crystal	space group	theory	volume-normalised absorption cross-section of a small spherical particle in water over 400–700 nm [μm²/μm³]	volume-normalised absorption cross-section of a small spherical particle in water over 700–1350 nm [μm²/μm³]
Sc4Pd2CuAg	R-3m	r2SCAN	28	8.2
Ru$_2$ScSi	Cmcm	r2SCAN	13	4.5
Ca$_3$Cl$_{12}$Tl$_5$	P$\bar{6}$2m	r2SCAN+rVV10	2.1	2.0
HfIr$_2$SrTa	I$\bar{4}$m2	r2SCAN	15	7.9
V4WMo3	Pmmm	r2SCAN	10	4.2
BaIn$_6$La$_5$	P2/m	r2SCAN	18	4.6
LaNi2SnN	Cmcm	r2SCAN	21	6.1
YNi3Ga2	P6/mmm	r2SCAN	20	5.2
AgIn$_3$La$_4$	P4/mmm	r2SCAN	20	5.1
ScPd9Ag2	P4/mmm	r2SCAN	17	4.4
Sc3TiIr4	P4/mmm	r2SCAN	15	3.4
Ca$_2$Cu$_3$MgSn$_4$	P$\bar{4}$m2	r2SCAN	16	6.8